Ge2Se3Sn4Te3 [No. 10] by GGA-PBEsol => atomic volume 27 Å³ per atom
Ge2H2S3 [No. 148], +0.75% biaxial strain in the (0001) plane by MN12-SX => calculated energy band gap 3.2 eV